DFT results

formula & case & theory & remark & result \\
\hline
AlMe3 adsorbed on α-cristobalite SiO2(101) with 4.9 F per nm² & 0.61 intact molecules per nm² & HSE06-D3//r2SCAN+rVV10 & not checked against measurements; counts from the monomer, though the vapour can be largely dimers & adsorption energy, defined as E(adsorbate/surface) − E(surface) − E(free adsorbate) -0.53 eV \\
HF/MoSi$_{2}$(10$\bar{1}$1) (hexagonal phase, Si termination) & - & rev-vdW-DF2 & this method missed its lab check & energy of adsorption (negative = exothermic) -0.24 eV \\
BCl$_{3}$ on the Si(100)-(2×1):F surface, one F on every dimer atom & 0.85 intact molecules per nm² & RPBE-D3//r2SCAN+rVV10 & not checked against measurements; at best metastable, as a reacted form is lower in r2SCAN+rVV10 & adsorption energy, defined as E(adsorbate/surface) − E(surface) − E(free adsorbate) -0.19 eV \\
SiH(NMe2)3 adsorbed on Si0.5Ge0.5(100)-(2×1), with one H on each dimer atom & 0.82 intact molecules per nm² & HSE06-D3//r2SCAN+rVV10 & not checked against measurements; one random arrangement of the alloy & adsorption energy, defined as E(adsorbate/surface) − E(surface) − E(free adsorbate) -0.73 eV \\
CH$_{4}$ on the (111) surface of iridium precovered with 5.8 iodine atoms per nm² & lateral cell area: 1.03 nm² & RPBE//rev-vdW-DF2 & the same calculation in rev-vdW-DF2 missed its lab check on clean surfaces & energy of adsorption (negative = exothermic) 0.13 eV; coverage-induced change in adsorption energy from the clean surface (positive if weaker) 0.03 eV \\
HfCp2Me2 adsorbed on 4H-SiC(0001), with one OH on each top Si atom & 1.02 intact molecules per nm² & RPBE-D3//r2SCAN+rVV10 & not checked against measurements; an idealized termination & adsorption energy, defined as E(adsorbate/surface) − E(surface) − E(free adsorbate) -0.61 eV \\
adsorbed RuO$_{4}$ on the aluminum-terminated (100) surface of RuAl already bearing 6.5 CH$_{3}$ per square nanometer & lateral cell area: 1.07 nm² & r2SCAN+rVV10//rev-vdW-DF2 & the same calculation in rev-vdW-DF2 missed its lab check on clean surfaces; the surface itself rearranges; the layer rearranges into a higher form than its reference, and a lower one may exist & energy of adsorption (negative = exothermic) -7.15 eV; coverage-induced change in adsorption energy from the clean surface (positive if weaker) 1.13 eV \\
SiI$_{2}$ on δ-Ni$_{2}$Si(100), Ni-terminated, in the b < a < c axis setting & - & optB88-vdW//rev-vdW-DF2 & the same calculation in rev-vdW-DF2 missed its lab check; a bond is so stretched that an adsorbate may be little more than its pieces & energy of adsorption (negative = exothermic) -3.49 eV; E$_{f}$ [HI(g)/SiH$_{4}$(g)/H$_{2}$(g) reference] -3.62 eV \\